First-principles data

ZrVO4 in P2/c, at 300 K / r2SCAN+U / lattice thermal conductivity within one 100 nm grain (a): 6.4 W/(m K) / lattice thermal conductivity within one 100 nm grain (b): 4.7 W/(m K) / lattice thermal conductivity within one 100 nm grain (c): 7.4 W/(m K)